First-principles data

| crystal | system | theory | remark | E_des of the gaseous product [eV] |
|---|---|---|---|---|
| Si(100)-(2×1):H with one H per dimer atom | etch step (*Si)2(*SiH)Si• + Cl2(g) → (*Si)2(*SiH)SiCl + Cl(g) (the dangling bond taking Cl from Cl2), periodic slab with a lateral area of 1.18 nm² | rev-vdW-DF2//r²SCAN+rVV10 | not checked against measurements; other bonds change too | 1.87 |